Sc3Pd2Zn3Ga (P-6)
functional: HSE
V/N: 17.5 Å^3/atom

Ir2CoAl3 (P4/mmm)
functional: HSE
D(E) averaged from about 0.2 eV below to about 0.2 eV above E_F: 0.170 states/eV per atom
spin polarization around the Fermi energy: 31.35 %
largest atomic spin magnetic moment: 1.128 Bohr magnetons

LaIr2Sn2 (I4/mmm)
functional: GGA-PBEsol
compression modulus: 126 GPa

MnCoPtAl (F-43m), -1% biaxial strain in the (110) plane
functional: TPSS
net spin moment: 1.25 μB per atom